* TaIr3B2 (space group P6/mmm): DFT (PBE) density 16.90 g cm⁻³, E_hull (compound itself excluded from the hull) 261 meV/atom, energy of cohesion 7.34 eV per atom, Fermi-level density of states 0.47 per eV per atom
* EuPdIn (space group Pnma): DFT (PBE) density 8.57 g cm⁻³, E_hull (compound itself excluded from the hull) -36 meV/atom, energy of cohesion 3.38 eV per atom, Fermi-level density of states 0.98 per eV per atom